With r²SCAN+rVV10, we obtain for a Cl atom (in C6H18ClGaSbSi2; bonded to Ga; accepting an H bond from O) of the adsorbed product of the step O-GaCl2* + Sb(SiMe3)3 → O-GaCl(Sb(SiMe3)2)* + SiMe3Cl (earlier: GaCl3 monomer binds at O-H and loses Cl as HCl) on α-cristobalite SiO$_2$(101) slab with single (Q3) silanols at a coverage of 4.9 nm⁻² (θ = 0.61 nm⁻²) (remark: the product may have lower forms) a chlorine–gallium bond length of 2.20 Å, a d(H···A) of the H-bond accepted from O of 2.18 Å and a perpendicular height above the outermost heavy atom of the adsorbate-free substrate of 1.8 Å.

Calculations on a Cl atom (in Cl2Ga; bonded to Ga) of reacted GaCl3 (split into Cl2Ga (on Ir) and Cl (on Ir)) on O-covered Ir(111) (0.25 ML, fcc sites, 2×2) (θ = 0.98 nm⁻²) with r²SCAN+rVV10 (remark: other products may be lower) yield a chlorine–gallium bond length of 2.10 Å and a perpendicular height above the outermost heavy atom of the adsorbate-free substrate of 2.8 Å.

With r²SCAN+rVV10, we obtain for a Cl atom (bonded to Ga of the surface) of reacted Si2Cl6 (split into Cl5Si2 (on As) and Cl (on Ga)) on bare In0.5Ga0.5As(110) (coverage 0.69 per nm²) (remark: the alloy is an ordered stand-in; other products may be lower) a bond length between adsorbate Cl and surface Ga of 2.20 Å and a perpendicular height above the outermost heavy atom of the adsorbate-free substrate of 1.5 Å.